At the derived from HSE06, and from the study of a defect (r2SCAN, against HSE06's band edges) level, interstitial H in Ruddlesden-Popper Ba2ZrO4 (I4/mmm) shows a formation energy of H⁺ with the Fermi level at the H donor level of 1.54 eV.
At the derived from HSE06, and from the study of a defect (r2SCAN, against HSE06's band edges) level, a H_i center in monoclinic Lu2O2(O2) (C2/m) shows a formation energy of H⁺ with the Fermi level at the H donor level of 1.12 eV.
According to derived from HSE06, and from the study of a defect (r2SCAN, against HSE06's band edges), interstitial H in Pb3O4 (P42/mbc) has a formation energy of H⁺ with the Fermi level at the H donor level of 0.53 eV.
According to derived from HSE06, and from the study of a defect (r2SCAN, against HSE06's band edges), a H_i center in tetragonal Sr12Al14O33 (I-4) has a formation energy of H⁺ with the Fermi level at the H donor level of 0.05 eV.
At the derived from HSE06, and from the study of a defect (r2SCAN, against HSE06's band edges, with one trapped carrier's self-interaction removed), and from the study of a defect (r2SCAN, against HSE06's band edges) level, interstitial H in BaSb2O6 (P-31m) shows a formation energy of H⁺ with the Fermi level at the H donor level of 1.49 eV.
At the derived from HSE06, and from the study of a defect (r2SCAN, against HSE06's band edges) level, a H_i center in monoclinic Ba2ZnO3 (C2/c) shows a formation energy of H⁺ with the Fermi level at the H donor level of 1.57 eV.
At the derived from HSE06, and from the study of a defect (r2SCAN, against HSE06's band edges) level, a H_i center in orthorhombic Sr3(BO3)2 (Pnnm) shows a formation energy of H⁺ with the Fermi level at the H donor level of 1.89 eV.
According to derived from HSE06, and from the study of a defect (r2SCAN, against HSE06's band edges), a H_i center in cubic MgSc2O4 (Fd-3m) has a formation energy of H⁺ with the Fermi level at the H donor level of 2.67 eV.
At the derived from HSE06, and from the study of a defect (r2SCAN, against HSE06's band edges) level, interstitial H in Y3InO6 (R-3) shows a formation energy of H⁺ with the Fermi level at the H donor level of 1.87 eV.